First-principles data

| Formula | System | Method | Remark | Result |
|---|---|---|---|---|
| C2H6 adsorbate on the aluminum-terminated (001) face of θ-CuAl2 | - | rev-vdW-DF2 | - | ZPE change on adsorption 0.01 eV; net Bader charge of the adsorbate -0.05 e; adsorption-induced work function change at a coverage of one adsorbate per 1.46 nm² -0.06 eV; top harmonic vibrational frequency of the adsorbed species 3008 cm-1 |
| hydroxylated monoclinic HfO2 (001) slab, 7.6 bridging OH per nm², 3.8 OH per nm² replaced by Br | reaction OH(surface) + HBr(g) → Br(surface) + H2O(g), 1.05 nm² cell | rev-vdW-DF2//r2SCAN+rVV10 | not checked against measurements | mean energy change of the reaction on going from zero to this coverage -0.01 eV; mean ΔE_rxn from 1.9 nm⁻² up to this coverage -0.01 eV |